DFT results

CoRh2Zn (Fm-3m); r2SCAN; magnetization M 1.0 μB/atom
FrTlNiF6 (Imma, #74); r²SCAN+U; magnetization M 0.0 μB/atom
Sc5Co2Te (I4/mcm, #140); r2SCAN; magnetization M 0.1 μB/atom
EuGeTeO6 (P312, #149); r2SCAN; magnetization M 0.0 μB/atom
ScFe3Ge2 (P63/mmc, #194); r2SCAN; magnetization M 1.1 μB/atom
LiTlPaCl6 (P-31c, #163); r²SCAN+rVV10; magnetization M 0.1 μB/atom
SrLaCuAlO5 (Pbcm, #57); r²SCAN+U; magnetization M 0.0 μB/atom
CrPS3 (Pnma, #62); r²SCAN+rVV10; magnetization M 0.0 μB/atom
Gd7O12 (R-3, #148); r2SCAN; magnetization M 2.4 μB/atom
Cd4CrPaO8 (R3m, #160); r²SCAN+U; magnetization M 0.0 μB/atom
Ba4SbSe2 (I41/amd, #141); r²SCAN+rVV10; magnetization M 0.1 μB/atom
V2Pd8Si (Immm, #71); r2SCAN; magnetization M 0.0 μB/atom